aqueous HF etching of the Si–Si bond in SiH(NH2)2-SiH3, a cluster model of Si-rich nitride, associative pathway, 3 additional explicit waters, etchant concentration 1 mol/L | ωB97M-V/SMD//B3LYP-D4 (remark: this method missed its lab check) | ΔG(separated reactants → reactant complex) at 25 °C: 6.5 kJ mol⁻¹ | Gibbs free energy of the first transition state (Si-F bond formation) relative to the separated reactants at 25 °C: 8.0 kJ mol⁻¹ | ΔG of the first intermediate (adduct) vs. separated reactants at 25 °C: -43.7 kJ mol⁻¹ | ΔG(separated reactants → adduct Int2) at 25 °C: 9.2 kJ mol⁻¹ | Gibbs free energy of TS3 (Si-O bond formation) relative to the separated reactants at 25 °C: 17.0 kJ mol⁻¹ | Gibbs free energy of the third intermediate (adduct) relative to the separated reactants at 25 °C: -65.4 kJ mol⁻¹